Computed values

| Crystal | Symmetry | Theory | Density [g/cm³] | Energy relative to the most stable decomposition products [meV per atom] | Cohesive energy (E_coh) [eV/atom] | measured |
|---|---|---|---|---|---|---|
| Cd3PCl3 | P-3m1 | r2SCAN+rVV10 | 4.39 | 3 | 2.60 | Cd3PCl3 (trigonal, P-3): density 4.4 g/cm³ (powder, measured density) |